Calculated properties

HSE06 run on Ag5Sn in R32, (10-10)-plane biaxial strain: +3.6% finished: computed band gap = 0.00 eV
DSH run on CdGeO4SnZn in Pm finished: computed band gap = 1.93 eV
HSE06 run on cuprite red copper oxide, sheared by +4.5% between the [110] and [001] axes finished: computed band gap = 1.91 eV; vs experimental value: unstrained Cu2O (cuprite, Pn-3m): band gap 2.1 eV
r²SCANh run on BeHF in I212121 finished: computed band gap = 7.73 eV
LC-ωPBE run on Na8Se3S in Pm-3m finished: computed band gap = 7.79 eV
WC run on LaBrClI in Pm, +2.25% shear strain between [100] and [010] finished: computed band gap = 2.50 eV
HSE06 run on ordered Sn0.5Ge0.5 in P63mc, -0.5% axial strain in the [0001] direction finished: computed band gap = 0.00 eV
HSE06 run on At2CsFr in P4/mmm, (001)-plane biaxial strain: -1.6% finished: computed band gap = 3.56 eV
PBE0-1/3 run on Li3MoO3F3 in R3 finished: computed band gap = 7.16 eV
PBEsol run on BiO8Sb3 in C2, (001)-plane biaxial strain: +3% finished: computed band gap = 2.26 eV
PBEsol run on ordered Ga0.4Al0.6P in C2, lattice fixed to that of Ga2Al3As5 finished: computed band gap = 1.67 eV
B1WC run on Ba3Bi2O5Se in P4/mmm finished: computed band gap = 0.72 eV